La₃PdAu₃ (space group Imm2) was studied in r2SCAN, where its real permittivity ε′ at 633 nm equals -4.0 and its imaginary permittivity ε″ at 633 nm equals 10. Within r²SCAN+rVV10, Eu2AsI (space group R-3m) is found to have a 400–700 nm absorption cross section per volume of a sphere in water in the small-particle limit of 8.5 μm²/μm³ and a 700–1350 nm absorption cross section per volume of a sphere in water in the small-particle limit of 5.3 μm²/μm³. Within r2SCAN, Ca₇Y (space group Fm3̄m) is found to have a principal component of the electric field gradient at the yttrium site of -1.11 ×10²¹ V/m² and a ηQ(Y) of 0.00. Ba₂SrNpS₆ (space group P2₁/c) was studied in r²SCAN+rVV10, where its largest sphere-integrated spin magnetic moment equals 1.60 μ_B and its relative energy of the lowest-lying non-altermagnetic spin structure (lowest altermagnet taken as zero) equals -1.7 meV per magnetic atom.